1. Tm(OH)2Cl (P21/m): HSE06 hybrid DFT (remark: 4f levels left out) computed minimum direct energy gap 6.27 eV
2. CaTiP2O8 (C2/c): HSE06 hybrid DFT computed minimum direct energy gap 4.40 eV, computed band-gap energy (incl. SOC) 4.40 eV
3. CuCsF5 (Immm): HSE06 hybrid DFT computed minimum direct energy gap 2.60 eV
4. Bi2Mg2KRb (P4mm): HSE06 hybrid DFT computed minimum direct energy gap 1.01 eV, computed band-gap energy (incl. SOC) 0.35 eV, computed direct gap Eg,dir with spin-orbit coupling included 0.40 eV
5. Fe2PoCl8 (C2/m): HSE06 hybrid DFT computed minimum direct energy gap 2.47 eV, computed band-gap energy (incl. SOC) 1.50 eV
6. wurtz-stannite ZnCu2SiS4: HSE06 hybrid DFT computed minimum direct energy gap 2.67 eV, computed band-gap energy (incl. SOC) 2.67 eV [experimental value: smallest direct gap 3.32 eV (wurtz-stannite, 300 K), band gap 3.04 eV (orthorhombic, wurtzite-derived)]
7. SnGaEuH (P3m1): HSE06 hybrid DFT computed minimum direct energy gap 1.11 eV
8. RuNiBi2O6 (P2_1/c): r²SCAN+U computed minimum direct energy gap 0.76 eV, computed band-gap energy (incl. SOC) 0.71 eV
9. Cu2Sr2SeSF2 (P4mm): HSE06 hybrid DFT computed minimum direct energy gap 2.66 eV, computed band-gap energy (incl. SOC) 2.64 eV
10. Nb2S9 (P-1): GW (G0W0 from r²SCAN) computed minimum direct energy gap 2.26 eV, QP weight at the VBM 0.75, QP renormalization factor Z_CBM 0.76, computed band-gap energy (incl. SOC) 2.19 eV, computed direct gap Eg,dir with spin-orbit coupling included 2.26 eV
11. C14H12CoN8 (P-1): HSE06 hybrid DFT computed minimum direct energy gap 3.01 eV
12. CoSrAs2O7 (P2_1/c): HSE06 hybrid DFT computed minimum direct energy gap 4.22 eV
13. BeB2C2 (Pmmn): HSE06 hybrid DFT computed minimum direct energy gap 1.67 eV, computed band-gap energy (incl. SOC) 1.09 eV
14. Mg2Ca2GeSi (P4mm): r2SCAN meta-GGA computed minimum direct energy gap 0.32 eV
15. UTl2Te2Br2 (P-1): HSE06 hybrid DFT computed minimum direct energy gap 1.53 eV
16. NpCs2O4 (I4/mmm): HSE06 hybrid DFT computed minimum direct energy gap 3.33 eV
17. InSb2S4F (C2/m): HSE06 hybrid DFT computed minimum direct energy gap 1.95 eV, computed band-gap energy (incl. SOC) 1.85 eV, computed direct gap Eg,dir with spin-orbit coupling included 1.91 eV
18. LuCsSe2 (P6_3/mmc): HSE06 hybrid DFT computed minimum direct energy gap 3.36 eV, computed band-gap energy (incl. SOC) 2.46 eV, computed direct gap Eg,dir with spin-orbit coupling included 3.18 eV
19. Zn2IBr3 (Pmm2): HSE06 hybrid DFT computed minimum direct energy gap 3.29 eV, computed band-gap energy (incl. SOC) 2.96 eV, computed direct gap Eg,dir with spin-orbit coupling included 3.13 eV
20. PuTl2SbTe4 (P2/m): HSE06 hybrid DFT computed minimum direct energy gap 1.09 eV
21. AuNaH2 (R-3m): r2SCAN meta-GGA computed minimum direct energy gap 2.29 eV, computed band-gap energy (incl. SOC) 2.03 eV
22. AgAcSeS (R-3m): HSE06 hybrid DFT computed minimum direct energy gap 2.38 eV, computed band-gap energy (incl. SOC) 2.27 eV, computed direct gap Eg,dir with spin-orbit coupling included 2.27 eV
23. TiBa3As4 (Pnma): HSE06 hybrid DFT computed minimum direct energy gap 1.03 eV, computed band-gap energy (incl. SOC) 1.01 eV
24. RbBrCl4 (P-1): HSE06 hybrid DFT computed minimum direct energy gap 3.06 eV, computed band-gap energy (incl. SOC) 3.03 eV